| compound | system | method | remark | result |
|---|---|---|---|---|
| vapor-phase conversion of RuCl4 and AlI3 into RuCl3I and AlClI2 by exchange of ligands | - | r2SCAN-D4//ωB97X-D3(BJ) | not checked against measurements; a ground state's spin is unsure | H(products) − H(reactants) at 298 K -49.6 kJ mol⁻¹ |
| amorphous In-Ga-Zn oxide (In:Ga:Zn = 5:1:6) | O atom (neighbours Ga at 1.87 Å (which has 4 O), Zn at 2.01 Å (4 O), Zn at 2.01 Å (3 O), Zn at 2.02 Å (4 O); 2.73 Å from the defect) at interstitial H (charge -1; as H on metal; nearest metals Zn at 1.6 Å, In at 2.6 Å, Zn at 2.7 Å, Ga at 3.1 Å and Zn at 3.1 Å) | HSE06 on r2SCAN geometries | such values missed their lab check; a learned potential made the glass; usually not the lowest form at this charge; includes a lasting rearrangement of the glass | oxygen-17 quadrupolar coupling C_Q -3.32 MHz; quadrupolar asymmetry parameter η_Q 0.50 |
| pristine (-111) facet of m-HfO2 | surface O atom (bonded to 2 Hf, and to Si of the adsorbate; 0.1 Å above the adsorbate-free surface's top heavy atom) beside reacted SiMe2Cl2 (split into C2H6ClSi (on Hf and O) and Cl (on Hf)), θ = 0.76 nm⁻² | HSE06 ΔSCF on r2SCAN+rVV10 geometries | its lab check passed, but had no case like this; other products may be lower | O 1s BE (vs. E_vac of the adsorbate-free surface, one-point calibration to experiment) 536.53 eV; oxygen 1s core-electron binding energy shift (ΔCEBE) from the same level in the substrate 1.04 eV |
| Ge(001)-(2×1) with all other surface sites capped by H | reaction BCl2* + H* → BCl* + HCl(g) (elimination from an adsorbed fragment; the group's Cl leaves with the other site's H, and its B atom bonds to that site) at the two atoms of one dimer (Ge-BCl2 and Ge-H), 2.56 nm² slab cell | RPBE//r2SCAN+rVV10 | not checked against measurements; other bonds change too | ΔE_rxn (separated products) 1.84 eV; reaction energy, final state = products on the surface before desorption 1.92 eV; desorption energy of the gaseous product -0.07 eV |